First-principles data

NaCuO2 [C2/m] (gap: HSE06, wavelength: 290, period: 80, width: 24, height: 119) was studied in Meep, on r2SCAN+U with the gap of HSE06, where its wire grid's extinction ratio at 290 nm equals 20.8 dB and its wire grid's transmittance at 290 nm equals 69 %.

Within r²SCAN, Ba<sub>5</sub>As<sub>2</sub>O<sub>2</sub> [P4/mmm, #123] is found to have a net magnetic moment of 0.00 μB per atom.

Within r2SCAN with the coupling to phonons, Ru3Al2B2 [Cmmm] is found to have a Sommerfeld coefficient γ in r2SCAN, with any correction for spin-orbit coupling of 11.69 mJ/(mol K²).

Sr<sub>4</sub>Zn<sub>3</sub>Si<sub>5</sub> [P-6m2, #187] was studied in r2SCAN, with independent particles, where its film's extinction coefficient k at 365 nm equals 2.17 and its film's refractive index n at 365 nm equals 2.49.

Li<sub>2</sub>SrCu<sub>2</sub>P<sub>2</sub> [R-3m, #166] was studied in r²SCAN, where its net magnetic moment equals 0.00 μB per atom.

Within r2SCAN+rVV10, a (1 0 0) slab of NaIn<sub>5</sub>S<sub>8</sub> [F-43m, #216] is found to have a surface energy of 0.48 J/m².

Within r²SCAN, the (111) facet of Pd₉Mn₂Y [P4/mmm, tetragonal] is found to have a work function of 4.28 eV.

Within r²SCAN, orthorhombic perovskite CaZrO<sub>3</sub> is found to have an electronic permittivity of 4.26, a lowest optical vibration at Γ of 91 cm⁻¹, a highest vibration at Γ, with the longitudinal shift of 770 cm⁻¹ and a mean frequency of the polar vibrations of 138 cm⁻¹.

SbPO<sub>4</sub> [P2<sub>1</sub>/m, #11] was studied in r2SCAN+rVV10, where its shear modulus equals 25 GPa and its Young's modulus equals 63 GPa.

Zn<sub>3</sub>MoN<sub>4</sub> [Pmn2<sub>1</sub>, #31] was studied in BSE on r2SCAN, where its linear dichroism of the N K edge equals 1.34 Mb and its depth of the N K edge's first peak under the conduction band by the Bethe-Salpeter equation equals 1.0 eV.

Within PBEsol, on the structure from r2SCAN+U, normal spinel CoGa<sub>2</sub>O<sub>4</sub> is found to have an electronic permittivity in PBEsol of 5.48.

Nb<sub>2</sub>B<sub>3</sub> [Cmcm, #63] was studied in phonons alone in r2SCAN, at 300 K, where its mean free path of electrons at 300 K in r2SCAN, with any correction for spin-orbit coupling equals 9.8 nm and its phonon-limited resistivity at 300 K in r2SCAN, with any correction for spin-orbit coupling equals 11.90 μΩ cm.

ZnAlSbTe [Pmm2, #25] was studied in r²SCAN, where its density equals 4.88 g/cm³, its energy above competing phases equals 45 meV/atom and its cohesive energy equals 2.84 eV/atom.

Sr<sub>2</sub>Au<sub>3</sub>As [Fmmm, #69] (wavelength: 1550, thickness: 10) was studied in PBEsol, where its least plasma energy over polarisations equals 1.33 eV, its ratio of the second-greatest to the greatest of the three principal plasma energies equals 0.93, its reflectance at 1550 nm equals 50 %, its plasmonic quality −ε1/ε2 at 1550 nm equals 0.00, its lightness L* equals 76 and its redness a* equals -3.

Within r2SCAN+rVV10, Cu<sub>2</sub>ZnGeTe<sub>2</sub>Se<sub>2</sub> [C2, #5] is found to have a density of 5.86 g/cm³, an energy above competing phases of 37 meV/atom and a cohesive energy of 3.35 eV/atom.

Within r²SCAN, chalcopyrite CdSiAs<sub>2</sub> [I-42d, #122] is found to have a density of 5.03 g/cm³, an energy above competing phases of -48 meV/atom and a cohesive energy of 3.07 eV/atom. In the lab, CdSiAs2 (I-42d) shows a density of 5.117 g/cm³ (chalcopyrite, X-ray).

A (1 0 1) slab of Mg<sub>2</sub>Ga<sub>5</sub> [I4/mmm, #139] was studied in r²SCAN, where its surface energy equals 0.79 J/m².

Y<sub>4</sub>CBi<sub>2</sub> [I4/mmm, #139] was studied in r2SCAN+rVV10, where its ratio of the second-greatest to the greatest of the three principal plasma energies equals 1, its share of sunlight that a flat surface absorbs equals 57 %, its transmittance of daylight through a film 10 nm thick equals 48 %, its plasmonic quality −ε1/ε2 at 633 nm equals 0.00, its reflectance at 633 nm equals 26 % and its contrast of the reflectance between polarisations at 633 nm equals 10 points.

Within r²SCAN, Ca3AuGe3 [C2/m] is found to have a formation energy of -0.77 eV per atom.

KTl<sub>3</sub>Se<sub>2</sub> [C2/m, #12] was studied in HSE06, where its volume equals 34.5 Å³ per atom.

Pt3CuZn4 [I4/mmm] was studied in r²SCAN, where its bulk modulus equals 179 GPa.

Within r2SCAN+rVV10, ScIn<sub>3</sub>O<sub>6</sub> [R3, #146] is found to have a density-of-states mass of the electrons of 0.29 mₑ, a density-of-states mass of the holes of 14.05 mₑ, an electrons' least distance to the next band, among the states near their edge of 2.79 eV, an electron mass in the lightest direction of 0.29 mₑ, an electron mass in the heaviest direction of 0.32 mₑ and a distance from the electrons' edge to the other spin's of 0.00 eV.

Within r²SCAN, a (0 1 0) slab of YMoN<sub>3</sub> [C2/c, #15] is found to have a surface energy of 1.14 J/m².

Within PBEsol, with the gap widened to HSE06's, wurtzite BeO (carriers: electrons) is found to have an electronic permittivity with the gap widened to HSE06's of 2.9 and a static permittivity with the gap widened to HSE06's of 6.9.